Calculated properties

TaNb3As2P2 (Cm), -1.2% biaxial strain in the (001) plane by MACE-MPA-0 (machine-learned potential) → volume 16.2 Å^3/atom
CdPb₂S₃ (#71), fixed MgPb₂S₃ cell by DFT-HSE06 → calculated energy band gap 1.00 eV
Be4Te3Se (Amm2), +3% biaxial strain in the (010) plane by DFT-HSE06 → volume 22.8 Å^3/atom
In₄S₄TeSe (#44), under +1.5% shear between [010] and [001] by DFT-HSE06 → calculated energy band gap 2.42 eV
Sc3AgAl3Ge2 (P-62m) by AM05 → volume 17.6 Å^3/atom
Ni₃RhZr₈ (#89) by DFT-r2SCAN → volume 18.6 Å^3/atom
Ba₂SrCaCd (#123) by HISS+SOC → calculated energy band gap 0.00 eV
RbKCaSnO₄ (#10), +3% (001) biaxial strain by DFT-r2SCAN → a-axis lattice constant 6.049 Å, b-axis lattice constant 3.445 Å, c lattice constant 6.450 Å, ρ_calc 4.501 g/cm3, mean NN distance 2.324 Å, shortest center-to-vertex distance in the Rb coordination polyhedron 2.871 Å